Formula, Theory, Remark, Ideal brittle fracture energy of the perfect lattice on the GB planes [J m⁻²]
the Σ3 (110) twist grain boundary in bcc Fe, r²SCAN, not checked against measurements, 5.05